First-principles data

Within DFT-r2SCAN, TaNbAsBi [Cm] is found to have an E_f of -0.15 eV per atom.